Computed values

| crystal | symmetry | system | functional | computed direct band gap [eV] |
|---|---|---|---|---|
| In2AlSbAs2 | P3m1 | (11-20) facet, film thickness 8.7 Å | HSE | 1.589 |